Relaxed structures from a DFT study of the reaction Si-N-H* + Ti(NMe2)4 → Si-N-Ti(NMe2)3* + HNMe2 (next cycle's ligand exchange; following N-H* + SiCl4 → N-SiCl3* + HCl and then N-SiCl3* + NH3 → N-SiCl2(NH2)* + HCl and then N-SiCl2(NH2)* + NH3 → N-SiCl(NH2)2* + HCl and then N-SiCl(NH2)2* + NH3 → N-Si(NH2)3* + HCl; the grafted Si is bonded to one NH of the surface) on β-Si3N4(0001) with 6.0 NH2 and 6.0 NH per nm²

They can include metastable forms, forms that only their symmetry keeps from distorting, and reference structures, such as a clean host or a free molecule. Many lattices were held, and may come from another functional. Learned potentials proposed many of the starting structures, and made any amorphous part.

A slab (50 H, 72 N and 46 Si atoms), relaxed in r2SCAN+rVV10 with the first 60 atoms held:
168
Lattice="13.1581 0 0 -6.5791 11.3953 0 0 0 30" pbc="T T F"
H 10.907 0.976 6
H 6.859 1.361 6
H 1.971 1.461 6
H 4.328 4.775 6
H 0.28 5.159 6
H 8.55 5.26 6
H -2.251 8.573 6
H 6.859 8.958 6
H 1.971 9.058 6
H 4.546 1.866 6.36
H -0.657 2.727 6.36
H 9.268 3.005 6.359
H -2.033 5.664 6.36
H 5.922 6.525 6.36
H 2.69 6.803 6.359
H 4.546 9.463 6.36
H -0.657 10.323 6.36
H -3.89 10.602 6.359
N 8.772 0 7.197
Si 10.487 0.212 7.197
Si 7.731 1.378 7.197
Si 1.52 2.207 7.197
N -0.203 2.392 7.197
N 4.609 2.426 7.197
N 8.752 2.779 7.197
N 2.193 3.798 7.197
Si 3.908 4.011 7.197
Si 1.152 5.177 7.197
Si 8.099 6.006 7.197
N -1.97 6.225 7.197
N 6.376 6.19 7.197
N 2.173 6.577 7.197
N -4.386 7.597 7.197
Si -2.672 7.809 7.197
Si 7.731 8.975 7.197
Si 1.52 9.804 7.197
N -0.203 9.989 7.197
N 4.609 10.023 7.197
N -4.406 10.375 7.197
N 4.386 0 8.649
N 10.985 1.02 8.649
N 1.97 1.372 8.649
N 6.782 1.406 8.649
Si 5.059 1.591 8.649
Si -1.152 2.42 8.649
Si 9.251 3.586 8.649
N -2.193 3.798 8.649
N 4.406 4.818 8.649
N 0.203 5.205 8.649
N 8.549 5.171 8.649
Si -1.52 5.39 8.649
Si 5.427 6.218 8.649
Si 2.672 7.384 8.649
N 4.386 7.597 8.649
N -2.173 8.617 8.649
N 1.97 8.969 8.649
N 6.782 9.003 8.649
Si 5.059 9.188 8.649
Si -1.152 10.017 8.649
Si -3.908 11.183 8.649
Si 10.492 0.2 10.103
Si 7.739 1.388 10.101
Si 1.504 2.208 10.102
N -0.22 2.39 10.096
N 4.616 2.414 10.093
N 8.761 2.79 10.093
N 2.193 3.799 10.13
Si 3.914 3.998 10.101
Si 1.16 5.189 10.101
Si 8.086 6.007 10.101
N -1.961 6.211 10.095
N 6.361 6.19 10.095
N 2.182 6.591 10.094
N -4.385 7.597 10.13
Si -2.663 7.797 10.102
Si 7.739 8.987 10.1
Si 1.505 9.802 10.106
N -0.219 9.99 10.092
N 4.618 10.009 10.096
N -4.4 10.389 10.094
N 2.193 11.392 10.128
Si -1.167 10.013 11.55
N 4.382 0.006 11.638
N 10.99 0.998 11.559
N 1.948 1.376 11.556
N 6.795 1.422 11.552
Si 5.077 1.59 11.554
Si -1.163 2.403 11.56
Si 9.247 3.6 11.553
N -2.192 3.795 11.648
N 4.413 4.798 11.556
N 0.216 5.218 11.556
N 8.535 5.175 11.554
Si -1.504 5.382 11.555
Si 5.417 6.204 11.556
Si 2.669 7.402 11.554
N -2.165 8.601 11.555
N 1.941 8.969 11.566
N 6.798 9.014 11.556
Si 5.078 9.184 11.556
Si -3.913 11.201 11.553
N 4.388 7.597 11.651
N -0.16 2.412 12.944
N 4.573 2.452 12.94
N 8.752 2.726 12.932
N -2.014 6.247 12.937
N 6.429 6.222 12.934
N 2.197 6.503 12.934
N -0.169 10.045 12.928
N 4.571 10.054 12.939
N -4.396 10.321 12.935
Si 10.471 0.226 13.024
Si 7.722 1.363 13.016
Si 1.536 2.204 13.022
Si 3.902 4.019 13.02
Si 1.147 5.152 13.015
Si 8.122 6.006 13.017
Si -2.673 7.823 13.017
Si 7.735 8.957 13.012
Si 1.52 9.815 13.033
N 2.196 3.793 13.181
N -4.378 7.595 13.181
N 2.191 11.394 13.166
H 4.168 1.819 13.63
H 9.511 2.68 13.613
H -0.5 3.088 13.629
H -2.441 5.615 13.616
H 2.982 6.404 13.583
H 6.085 6.891 13.623
H -3.635 10.273 13.614
H -0.512 10.719 13.613
H 4.224 9.422 13.657
H 1.82 7.909 14.211
N 10.879 1.111 14.444
N 6.746 1.299 14.44
N 2.104 1.372 14.425
N 4.337 4.938 14.413
N 0.148 5.096 14.424
N 8.681 5.172 14.424
N -2.222 8.721 14.424
N 1.929 8.904 14.427
N 6.738 8.907 14.431
H -0.529 5.838 14.542
H -1.237 8.925 14.538
H 6.106 9.691 14.537
H 1.799 0.417 14.557
H 6.107 2.066 14.597
H 8.368 4.219 14.55
H 5.313 5.144 14.57
H 11.833 1.361 14.655
H 10.304 0.941 15.259
H 7.301 1.089 15.264
H 2.05 1.905 15.283
H 3.849 4.717 15.27
H 0.654 4.91 15.281
H 8.606 5.704 15.281
H -2.63 8.377 15.284
H 7.274 8.762 15.278
Si 2.436 9.176 16.032
H 4.482 10.358 16.144
H 4.747 8.726 16.193
N 4.088 9.464 16.404
H 0.68 10.709 16.381
H 1.242 7.203 16.623
N 1.671 10.632 16.574
N 2.12 7.667 16.806
H 1.849 10.91 17.531
H 2.393 7.543 17.77

A slab (8 C, 74 H, 76 N, 46 Si and 1 Ti atoms), relaxed in r2SCAN+rVV10 with the first 60 atoms held:
205
Lattice="13.1581 0 0 -6.5791 11.3953 0 0 0 30" pbc="T T F"
H 10.907 0.976 6
H 6.859 1.361 6
H 1.971 1.461 6
H 4.328 4.775 6
H 0.28 5.159 6
H 8.55 5.26 6
H -2.251 8.573 6
H 6.859 8.958 6
H 1.971 9.058 6
H 4.546 1.866 6.36
H -0.657 2.727 6.36
H 9.268 3.005 6.359
H -2.033 5.664 6.36
H 5.922 6.525 6.36
H 2.69 6.803 6.359
H 4.546 9.463 6.36
H -0.657 10.323 6.36
H -3.89 10.602 6.359
N 8.772 0 7.197
Si 10.487 0.212 7.197
Si 7.731 1.378 7.197
Si 1.52 2.207 7.197
N -0.203 2.392 7.197
N 4.609 2.426 7.197
N 8.752 2.779 7.197
N 2.193 3.798 7.197
Si 3.908 4.011 7.197
Si 1.152 5.177 7.197
Si 8.099 6.006 7.197
N -1.97 6.225 7.197
N 6.376 6.19 7.197
N 2.173 6.577 7.197
N -4.386 7.597 7.197
Si -2.672 7.809 7.197
Si 7.731 8.975 7.197
Si 1.52 9.804 7.197
N -0.203 9.989 7.197
N 4.609 10.023 7.197
N -4.406 10.375 7.197
N 4.386 0 8.649
N 10.985 1.02 8.649
N 1.97 1.372 8.649
N 6.782 1.406 8.649
Si 5.059 1.591 8.649
Si -1.152 2.42 8.649
Si 9.251 3.586 8.649
N -2.193 3.798 8.649
N 4.406 4.818 8.649
N 0.203 5.205 8.649
N 8.549 5.171 8.649
Si -1.52 5.39 8.649
Si 5.427 6.218 8.649
Si 2.672 7.384 8.649
N 4.386 7.597 8.649
N -2.173 8.617 8.649
N 1.97 8.969 8.649
N 6.782 9.003 8.649
Si 5.059 9.188 8.649
Si -1.152 10.017 8.649
Si -3.908 11.183 8.649
N 8.77 -0.001 10.136
Si 10.492 0.2 10.103
Si 7.737 1.392 10.106
Si 1.505 2.208 10.102
N -0.219 2.392 10.094
N 4.617 2.413 10.092
N 8.761 2.792 10.095
N 2.192 3.799 10.133
Si 3.914 3.998 10.101
Si 1.158 5.189 10.101
Si 8.087 6.006 10.102
N -1.962 6.213 10.093
N 6.362 6.189 10.093
N 2.181 6.589 10.092
N -4.384 7.597 10.133
Si -2.663 7.8 10.103
Si 7.739 8.987 10.102
Si 1.504 9.802 10.104
N -0.22 9.99 10.095
N 4.616 10.009 10.093
N -4.399 10.389 10.095
Si 2.671 7.399 11.549
N 4.384 0.002 11.644
N 10.993 0.999 11.557
N 1.945 1.375 11.557
N 6.796 1.431 11.563
Si 5.075 1.588 11.553
Si -1.164 2.408 11.554
Si 9.25 3.601 11.556
N -2.19 3.8 11.642
N 4.414 4.798 11.555
N 0.213 5.225 11.556
N 8.532 5.174 11.557
Si -1.507 5.387 11.554
Si 5.418 6.203 11.554
N 4.388 7.593 11.642
N -2.163 8.601 11.559
N 1.943 8.968 11.56
N 6.795 9.017 11.556
Si 5.075 9.18 11.551
Si -1.162 10.011 11.557
Si -3.914 11.2 11.556
N -0.16 2.43 12.936
N 4.531 2.445 12.928
N 8.78 2.718 12.938
N -2.025 6.249 12.936
N 6.424 6.223 12.935
N 2.202 6.498 12.929
N -0.155 10.044 12.937
N 4.555 10.04 12.928
N -4.403 10.323 12.938
Si 10.484 0.222 13.023
Si 7.73 1.372 13.03
Si 1.532 2.208 13.02
Si 3.89 4.024 13.015
Si 1.14 5.156 13.016
Si 8.117 6.011 13.018
Si -2.682 7.826 13.02
Si 7.722 8.964 13.019
Si 1.539 9.814 13.027
N 8.776 0.004 13.197
N 2.187 3.798 13.183
N -4.387 7.602 13.184
H 4.081 1.811 13.592
H 9.542 2.663 13.617
H -0.496 3.113 13.618
H -2.463 5.615 13.609
H 2.994 6.386 13.569
H 6.079 6.895 13.621
H 4.192 9.412 13.642
H -3.644 10.275 13.62
H -0.489 10.74 13.607
H 1.895 7.892 14.179
H 5.947 2.064 14.334
N 10.957 1.096 14.431
N 2.098 1.376 14.424
N 6.682 1.368 14.396
N 4.334 4.936 14.413
N 0.136 5.104 14.42
N 8.681 5.173 14.416
N -2.226 8.726 14.425
N 2.01 8.887 14.395
N 6.72 8.906 14.434
H 11.943 1.323 14.485
H 8.392 4.21 14.525
H -0.564 5.829 14.518
H -1.244 8.945 14.529
H 1.795 0.421 14.56
H 5.315 5.128 14.561
H 6.083 9.681 14.574
H 10.66 0.631 15.285
H 7.078 1.378 15.331
H 2.054 1.908 15.283
H 3.873 4.665 15.272
H 0.63 4.934 15.286
H 8.61 5.683 15.287
H -2.631 8.396 15.292
H 7.249 8.722 15.279
H 10.116 2.955 15.931
H 8.558 0.074 16.008
Si 2.22 9.216 16.051
H 0.518 10.794 16.127
H 4.881 0.385 16.317
H 4.544 8.815 16.296
H 5.353 2.882 16.434
H 0.748 7.382 16.436
N 3.853 9.53 16.486
N 1.464 10.738 16.5
H 8.473 3.194 16.555
C 9.51 3 16.847
N 1.566 7.832 16.82
H 11.612 1.301 17.145
C 5.233 0.381 17.364
H 9.859 3.869 17.433
H 4.014 9.943 17.396
C 5.721 2.701 17.46
N 6.266 1.368 17.6
N 9.595 1.769 17.606
H -0.997 10.766 17.598
H 6.476 3.456 17.69
H 1.63 7.696 17.817
H 4.35 0.568 18.001
C 10.95 1.469 18.01
H 4.866 2.866 18.138
Ti 8.019 0.994 18.405
H 10.975 0.572 18.636
H 11.397 2.295 18.59
H 0.474 9.519 18.712
H 9.695 3.351 19.605
C 1.013 9.68 19.647
N 1.793 10.893 19.598
N 7.854 2.365 19.768
H 1.651 8.794 19.823
C 8.806 3.338 20.235
H 8.379 4.357 20.246
H 5.972 1.585 20.288
H 0.277 9.699 20.47
C 6.696 2.329 20.634
H 6.184 3.306 20.67
H 9.656 0.627 20.823
C 2.503 11.093 20.844
H 3.207 10.265 21.037
H 9.129 3.129 21.271
H 6.972 2.076 21.672
H 1.82 11.14 21.709

A slab (8 C, 74 H, 76 N, 46 Si and 1 Ti atoms), relaxed in r2SCAN+rVV10 with the first 60 atoms held:
205
Lattice="13.1581 0 0 -6.5791 11.3953 0 0 0 30" pbc="T T F"
H 10.907 0.976 6
H 6.859 1.361 6
H 1.971 1.461 6
H 4.328 4.775 6
H 0.28 5.159 6
H 8.55 5.26 6
H -2.251 8.573 6
H 6.859 8.958 6
H 1.971 9.058 6
H 4.546 1.866 6.36
H -0.657 2.727 6.36
H 9.268 3.005 6.359
H -2.033 5.664 6.36
H 5.922 6.525 6.36
H 2.69 6.803 6.359
H 4.546 9.463 6.36
H -0.657 10.323 6.36
H -3.89 10.602 6.359
N 8.772 0 7.197
Si 10.487 0.212 7.197
Si 7.731 1.378 7.197
Si 1.52 2.207 7.197
N -0.203 2.392 7.197
N 4.609 2.426 7.197
N 8.752 2.779 7.197
N 2.193 3.798 7.197
Si 3.908 4.011 7.197
Si 1.152 5.177 7.197
Si 8.099 6.006 7.197
N -1.97 6.225 7.197
N 6.376 6.19 7.197
N 2.173 6.577 7.197
N -4.386 7.597 7.197
Si -2.672 7.809 7.197
Si 7.731 8.975 7.197
Si 1.52 9.804 7.197
N -0.203 9.989 7.197
N 4.609 10.023 7.197
N -4.406 10.375 7.197
N 4.386 0 8.649
N 10.985 1.02 8.649
N 1.97 1.372 8.649
N 6.782 1.406 8.649
Si 5.059 1.591 8.649
Si -1.152 2.42 8.649
Si 9.251 3.586 8.649
N -2.193 3.798 8.649
N 4.406 4.818 8.649
N 0.203 5.205 8.649
N 8.549 5.171 8.649
Si -1.52 5.39 8.649
Si 5.427 6.218 8.649
Si 2.672 7.384 8.649
N 4.386 7.597 8.649
N -2.173 8.617 8.649
N 1.97 8.969 8.649
N 6.782 9.003 8.649
Si 5.059 9.188 8.649
Si -1.152 10.017 8.649
Si -3.908 11.183 8.649
Si 10.492 0.199 10.101
Si 7.738 1.39 10.101
Si 1.505 2.207 10.103
N -0.219 2.39 10.095
N 4.615 2.413 10.092
N 8.761 2.791 10.093
N 2.192 3.798 10.134
Si 3.913 3.998 10.101
Si 1.159 5.189 10.102
Si 8.086 6.007 10.101
N -1.962 6.212 10.094
N 6.361 6.189 10.094
N 2.181 6.59 10.093
N -4.385 7.598 10.132
Si -2.663 7.798 10.103
Si 7.738 8.987 10.102
Si 1.504 9.801 10.107
N -0.22 9.99 10.094
N 4.617 10.009 10.095
N -4.4 10.39 10.094
N 2.192 11.393 10.133
N 4.382 0.002 11.642
N 10.993 0.998 11.556
N 1.945 1.374 11.558
N 6.793 1.43 11.555
Si 5.073 1.587 11.551
Si -1.162 2.405 11.558
Si 9.252 3.602 11.552
N -2.189 3.797 11.644
N 4.415 4.796 11.556
N 0.216 5.22 11.556
N 8.534 5.174 11.554
Si -1.504 5.384 11.554
Si 5.417 6.203 11.555
Si 2.669 7.4 11.552
N 4.388 7.595 11.645
N -2.164 8.599 11.557
N 1.941 8.968 11.566
N 6.795 9.019 11.558
Si 5.075 9.182 11.555
Si -1.164 10.01 11.555
Si -3.915 11.199 11.556
N -0.162 2.416 12.945
N 4.544 2.444 12.931
N 8.772 2.722 12.932
N -2.021 6.245 12.936
N 6.426 6.221 12.934
N 2.204 6.495 12.928
N -0.163 10.044 12.935
N 4.556 10.043 12.939
N -4.4 10.32 12.94
Si 10.471 0.222 13.015
Si 7.728 1.371 13.015
Si 1.533 2.204 13.024
Si 3.894 4.02 13.018
Si 1.144 5.154 13.018
Si 8.119 6.009 13.015
Si -2.677 7.821 13.019
Si 7.728 8.959 13.018
Si 1.53 9.808 13.041
N 8.768 0.004 13.178
N 2.191 3.793 13.183
N -4.382 7.597 13.182
H 4.103 1.81 13.601
H 9.533 2.67 13.61
H -0.501 3.091 13.632
H -2.442 5.613 13.617
H 2.988 6.397 13.579
H 6.085 6.897 13.619
H 4.147 9.408 13.625
H -3.637 10.27 13.617
H -0.509 10.72 13.617
H 1.897 7.906 14.208
N 10.914 1.112 14.432
N 2.104 1.373 14.427
N 6.704 1.368 14.404
H 5.992 2.09 14.41
N 4.343 4.924 14.416
N 0.143 5.104 14.426
N 8.673 5.166 14.42
N -2.225 8.72 14.423
N 1.995 8.902 14.414
N 6.722 8.89 14.426
H 8.357 4.21 14.52
H -0.534 5.851 14.519
H -1.243 8.936 14.54
H 6.043 9.633 14.532
H 1.803 0.418 14.568
H 11.898 1.298 14.581
H 5.321 5.13 14.565
H 10.468 0.744 15.264
H 7.176 1.325 15.299
H 2.07 1.91 15.284
H 3.863 4.695 15.276
H 0.668 4.981 15.284
H 8.572 5.683 15.284
H -2.642 8.399 15.288
H 7.23 8.729 15.287
H 4.81 0.005 15.831
H 0.912 10.962 15.794
Si 2.284 9.2 16.089
H 9.751 3.117 16.196
H 4.463 10.114 16.35
H 4.502 8.474 16.474
N 1.565 10.682 16.523
H 8.027 2.962 16.627
H 0.869 7.366 16.555
N 3.933 9.297 16.623
H 9.136 0.831 16.711
H 4.847 2.302 16.795
N 1.785 7.706 16.816
H -1.022 10.09 16.763
C -1.566 11.034 16.849
C 9.05 2.865 17.004
H 11.387 1.665 17.328
H -2.539 10.829 17.329
N 9.268 1.5 17.488
N 5.774 0.6 17.625
C 5.053 1.844 17.778
H 9.178 3.588 17.812
H 1.888 7.636 17.82
C 10.617 1.294 18.021
H 10.778 0.225 18.184
Ti 7.496 0.143 18.302
H 4.079 1.687 18.269
H 5.634 2.548 18.377
H 10.741 1.813 18.974
H -1.16 9.287 18.995
H 0 7.972 19.261
N 0.802 9.925 19.319
H 9.117 2.789 19.62
C -0.269 9.001 19.558
N 7.531 1.42 19.806
H 2.433 8.651 19.787
H 2.773 10.38 19.879
C 1.997 9.626 20.065
C 8.257 2.581 20.25
H 7.623 3.486 20.263
H 5.86 0.301 20.466
H -0.541 8.963 20.628
C 6.493 1.131 20.784
H 5.839 2.008 20.935
H 1.811 9.611 21.152
H 8.628 2.451 21.282
H 6.92 0.877 21.769

A slab (8 C, 74 H, 76 N, 46 Si and 1 Ti atoms), relaxed in r2SCAN+rVV10 with the first 60 atoms held:
205
Lattice="13.1581 0 0 -6.5791 11.3953 0 0 0 30" pbc="T T F"
H 10.907 0.976 6
H 6.859 1.361 6
H 1.971 1.461 6
H 4.328 4.775 6
H 0.28 5.159 6
H 8.55 5.26 6
H -2.251 8.573 6
H 6.859 8.958 6
H 1.971 9.058 6
H 4.546 1.866 6.36
H -0.657 2.727 6.36
H 9.268 3.005 6.359
H -2.033 5.664 6.36
H 5.922 6.525 6.36
H 2.69 6.803 6.359
H 4.546 9.463 6.36
H -0.657 10.323 6.36
H -3.89 10.602 6.359
N 8.772 0 7.197
Si 10.487 0.212 7.197
Si 7.731 1.378 7.197
Si 1.52 2.207 7.197
N -0.203 2.392 7.197
N 4.609 2.426 7.197
N 8.752 2.779 7.197
N 2.193 3.798 7.197
Si 3.908 4.011 7.197
Si 1.152 5.177 7.197
Si 8.099 6.006 7.197
N -1.97 6.225 7.197
N 6.376 6.19 7.197
N 2.173 6.577 7.197
N -4.386 7.597 7.197
Si -2.672 7.809 7.197
Si 7.731 8.975 7.197
Si 1.52 9.804 7.197
N -0.203 9.989 7.197
N 4.609 10.023 7.197
N -4.406 10.375 7.197
N 4.386 0 8.649
N 10.985 1.02 8.649
N 1.97 1.372 8.649
N 6.782 1.406 8.649
Si 5.059 1.591 8.649
Si -1.152 2.42 8.649
Si 9.251 3.586 8.649
N -2.193 3.798 8.649
N 4.406 4.818 8.649
N 0.203 5.205 8.649
N 8.549 5.171 8.649
Si -1.52 5.39 8.649
Si 5.427 6.218 8.649
Si 2.672 7.384 8.649
N 4.386 7.597 8.649
N -2.173 8.617 8.649
N 1.97 8.969 8.649
N 6.782 9.003 8.649
Si 5.059 9.188 8.649
Si -1.152 10.017 8.649
Si -3.908 11.183 8.649
Si 10.492 0.2 10.105
Si 7.736 1.387 10.105
Si 1.503 2.208 10.102
N -0.222 2.389 10.096
N 4.618 2.414 10.092
N 8.761 2.789 10.093
N 2.193 3.798 10.13
Si 3.914 3.998 10.101
Si 1.161 5.19 10.101
Si 8.086 6.009 10.099
N -1.961 6.212 10.093
N 6.361 6.189 10.094
N 2.182 6.593 10.096
N -4.384 7.598 10.127
Si -2.662 7.798 10.1
Si 7.74 8.987 10.099
Si 1.505 9.802 10.109
N -0.219 9.991 10.093
N 4.617 10.009 10.096
N -4.401 10.39 10.093
N 2.192 11.393 10.134
Si 9.253 3.605 11.543
Si -1.168 10.015 11.55
N 4.379 0.006 11.635
N 10.989 0.995 11.565
N 1.941 1.375 11.558
N 6.796 1.428 11.564
Si 5.074 1.589 11.552
Si -1.165 2.401 11.559
N -2.188 3.798 11.644
N 4.414 4.797 11.556
N 0.218 5.221 11.555
N 8.539 5.178 11.551
Si -1.5 5.384 11.551
Si 5.417 6.203 11.554
Si 2.668 7.404 11.558
N 4.388 7.595 11.647
N -2.162 8.6 11.552
N 1.94 8.972 11.572
N 6.799 9.011 11.555
Si 5.079 9.18 11.553
Si -3.916 11.202 11.552
N -0.162 2.427 12.945
N 4.536 2.442 12.932
N 8.765 2.724 12.92
N -2.014 6.246 12.932
N 6.427 6.218 12.933
N 2.196 6.506 12.936
N 4.573 10.046 12.932
N -0.168 10.058 12.926
N -4.398 10.32 12.934
Si 10.475 0.212 13.036
Si 7.725 1.37 13.033
Si 1.533 2.208 13.023
Si 3.893 4.023 13.019
Si 1.145 5.159 13.018
Si 8.121 6.009 13.012
Si -2.672 7.82 13.013
Si 7.734 8.956 13.013
Si 1.518 9.81 13.045
N 8.771 0.004 13.19
N 2.189 3.797 13.182
N -4.376 7.594 13.176
H 4.081 1.809 13.594
H -0.485 3.126 13.616
H -2.417 5.613 13.622
H 2.976 6.416 13.593
H 6.084 6.885 13.624
H -3.638 10.276 13.614
H -0.524 10.708 13.626
H 9.411 2.883 13.684
H 4.271 9.421 13.677
H 5.952 2.052 14.347
H 1.786 7.909 14.276
N 2.104 1.375 14.422
N 6.721 1.394 14.429
N 4.337 4.933 14.416
N 0.142 5.102 14.425
N 8.66 5.167 14.428
N -2.221 8.713 14.416
N 6.743 8.897 14.43
N 11.033 0.897 14.527
H 11.986 1.243 14.478
H -0.518 5.86 14.545
N 1.898 8.908 14.454
H 1.807 0.419 14.563
H 8.21 4.28 14.614
H 5.317 5.132 14.562
H -1.24 8.912 14.562
H 6.124 9.685 14.571
H 10.464 1.598 14.984
H 7.163 1.519 15.343
H 2.072 1.905 15.284
H 3.882 4.662 15.279
H 0.654 4.927 15.282
H 8.646 5.737 15.266
H -2.676 8.432 15.274
H 7.267 8.702 15.276
H -2.133 10.928 15.75
H 0.955 11.069 15.825
H 4.516 10.381 15.95
Si 2.425 9.316 16.034
H 9.025 0.21 16.131
H 9.134 2.864 16.142
H 4.717 8.739 16.19
H 6.693 3.693 16.267
N 4.099 9.529 16.315
N 1.766 10.904 16.421
H 4.778 1.077 16.538
C 4.547 0.025 16.73
H 0.999 7.638 16.881
N 1.929 8.008 17.019
H -1.326 8.772 17.078
C 8.946 2.531 17.185
H -3.022 11.378 17.221
C 6.695 3.274 17.291
H 9.647 1.721 17.41
N 7.577 2.133 17.402
H 5.669 2.995 17.539
N -1.008 10.815 17.551
H 9.232 3.386 17.823
C -1.316 9.463 17.94
H 6.992 4.093 17.97
H 2.133 8.068 18.007
Ti 7.032 0.438 18.282
H -2.308 9.391 18.421
H 3.407 11.073 18.411
H -0.568 9.09 18.646
H 4.115 0.28 19.424
C 3.051 10.755 19.391
H 3.372 9.706 19.516
N 1.619 10.9 19.518
N 5.93 1.301 19.623
C 4.579 1.043 20.049
H 3.954 1.953 20.007
H 7.588 2.474 20.162
H 3.584 11.341 20.161
C 6.559 2.283 20.48
H 6.017 3.244 20.469
C 1.185 10.474 20.832
H 0.105 10.59 20.944
H 1.435 9.413 21.006
H 4.541 0.693 21.097
H 6.588 1.945 21.53
H 1.677 11.05 21.634

A slab (8 C, 74 H, 76 N, 46 Si and 1 Ti atoms), relaxed in r2SCAN+rVV10 with the first 60 atoms held:
205
Lattice="13.1581 0 0 -6.5791 11.3953 0 0 0 30" pbc="T T F"
H 10.907 0.976 6
H 6.859 1.361 6
H 1.971 1.461 6
H 4.328 4.775 6
H 0.28 5.159 6
H 8.55 5.26 6
H -2.251 8.573 6
H 6.859 8.958 6
H 1.971 9.058 6
H 4.546 1.866 6.36
H -0.657 2.727 6.36
H 9.268 3.005 6.359
H -2.033 5.664 6.36
H 5.922 6.525 6.36
H 2.69 6.803 6.359
H 4.546 9.463 6.36
H -0.657 10.323 6.36
H -3.89 10.602 6.359
N 8.772 0 7.197
Si 10.487 0.212 7.197
Si 7.731 1.378 7.197
Si 1.52 2.207 7.197
N -0.203 2.392 7.197
N 4.609 2.426 7.197
N 8.752 2.779 7.197
N 2.193 3.798 7.197
Si 3.908 4.011 7.197
Si 1.152 5.177 7.197
Si 8.099 6.006 7.197
N -1.97 6.225 7.197
N 6.376 6.19 7.197
N 2.173 6.577 7.197
N -4.386 7.597 7.197
Si -2.672 7.809 7.197
Si 7.731 8.975 7.197
Si 1.52 9.804 7.197
N -0.203 9.989 7.197
N 4.609 10.023 7.197
N -4.406 10.375 7.197
N 4.386 0 8.649
N 10.985 1.02 8.649
N 1.97 1.372 8.649
N 6.782 1.406 8.649
Si 5.059 1.591 8.649
Si -1.152 2.42 8.649
Si 9.251 3.586 8.649
N -2.193 3.798 8.649
N 4.406 4.818 8.649
N 0.203 5.205 8.649
N 8.549 5.171 8.649
Si -1.52 5.39 8.649
Si 5.427 6.218 8.649
Si 2.672 7.384 8.649
N 4.386 7.597 8.649
N -2.173 8.617 8.649
N 1.97 8.969 8.649
N 6.782 9.003 8.649
Si 5.059 9.188 8.649
Si -1.152 10.017 8.649
Si -3.908 11.183 8.649
Si 10.492 0.2 10.103
Si 7.737 1.389 10.103
Si 1.504 2.208 10.101
N -0.22 2.391 10.096
N 4.616 2.414 10.093
N 8.76 2.791 10.094
N 2.193 3.798 10.131
Si 3.914 3.999 10.101
Si 1.159 5.188 10.101
Si 8.087 6.006 10.101
N -1.962 6.212 10.094
N 6.361 6.189 10.095
N 2.184 6.588 10.092
N -4.384 7.597 10.131
Si -2.663 7.798 10.102
Si 7.739 8.986 10.101
Si 1.505 9.802 10.104
N -0.219 9.992 10.093
N 4.618 10.009 10.096
N -4.4 10.389 10.094
N 2.192 11.394 10.129
N 4.383 0.004 11.643
N 10.992 0.998 11.559
N 1.945 1.375 11.557
N 6.792 1.428 11.558
Si 5.073 1.589 11.554
Si -1.165 2.405 11.558
Si 9.248 3.599 11.555
N -2.192 3.797 11.645
N 4.417 4.797 11.556
N 0.214 5.217 11.554
N 8.535 5.174 11.554
Si -1.505 5.384 11.554
Si 5.421 6.204 11.559
Si 2.671 7.399 11.551
N -2.163 8.603 11.555
N 1.946 8.967 11.559
N 6.798 9.015 11.557
Si 5.078 9.183 11.556
Si -1.162 10.012 11.554
Si -3.914 11.2 11.554
N 4.39 7.595 11.651
N -0.169 2.411 12.946
N 4.545 2.445 12.94
N 8.766 2.72 12.939
N 6.432 6.221 12.939
N -2.012 6.251 12.936
N 2.196 6.498 12.927
N -0.159 10.038 12.931
N 4.574 10.049 12.941
N -4.398 10.324 12.939
Si 10.478 0.224 13.025
Si 7.73 1.36 13.016
Si 1.524 2.205 13.019
Si 3.889 4.023 13.015
Si 1.14 5.154 13.015
Si 8.129 6.011 13.016
Si -2.67 7.826 13.018
Si 7.734 8.96 13.015
Si 1.534 9.81 13.027
N 2.186 3.791 13.179
N -4.375 7.601 13.178
N 2.197 11.393 13.16
H 4.078 1.812 13.594
H 9.539 2.652 13.604
H -0.511 3.082 13.635
H -2.442 5.621 13.617
H 2.979 6.398 13.58
H 6.096 6.903 13.62
H 4.202 9.416 13.647
H -3.634 10.272 13.615
H -0.499 10.708 13.622
H 1.856 7.906 14.202
N 6.72 1.321 14.42
N 2.093 1.373 14.423
H 5.964 1.997 14.393
N 4.321 4.951 14.404
N 0.144 5.099 14.426
N 8.711 5.177 14.411
N -2.224 8.727 14.426
N 1.984 8.9 14.406
N 6.741 8.896 14.434
N 10.872 1.106 14.454
H 8.429 4.211 14.512
H 5.298 5.166 14.545
H -0.532 5.845 14.533
H 6.079 9.654 14.545
H 1.79 0.416 14.55
H -1.241 8.934 14.551
H 11.836 1.321 14.667
H 10.332 0.827 15.267
H 7.225 1.415 15.296
H 2.015 1.902 15.282
H 3.862 4.692 15.267
H 0.665 4.947 15.281
H 8.612 5.683 15.282
H -2.645 8.394 15.284
H 7.275 8.754 15.284
H 6.612 3.652 15.775
H 0.995 11.01 15.894
H 4.206 0.729 15.985
Si 2.433 9.18 16.033
H 8.882 2.653 16.261
H 4.711 8.525 16.266
H 4.557 10.176 16.318
N 1.795 10.723 16.444
N 4.09 9.294 16.476
H 1.013 7.371 16.685
N 1.942 7.736 16.837
H -1.078 11.216 16.775
C 4.497 0.237 16.925
C 6.48 3.708 16.865
H 5.406 3.64 17.073
H -2.767 10.78 17.076
H 6.82 4.71 17.181
C 8.628 2.739 17.33
H 2.895 2.388 17.405
H 1.639 10.986 17.412
N 7.202 2.66 17.557
H 9.038 3.702 17.679
H 2.245 7.569 17.785
H 9.151 1.933 17.852
N 4.473 1.141 18.06
C 3.185 1.751 18.262
H 2.391 0.995 18.38
Ti 6.188 1.578 18.775
H -0.824 9.898 18.847
H 0.842 9.332 19.042
H 3.197 2.381 19.154
N 7.119 0.005 19.371
C 0.086 10.03 19.437
H 6.588 4.553 19.578
H 2.603 11.069 19.742
C 8.32 0.226 20.152
H 8.586 1.29 20.163
N 5.848 2.721 20.264
C 6.144 4.116 20.475
H -0.131 9.728 20.475
H 5.235 4.69 20.721
H 1.611 11.3 21.198
H 5.069 1.034 21.25
H 6.849 4.26 21.31
C 5.281 2.092 21.44
H 4.333 2.571 21.735
H 5.961 2.15 22.305
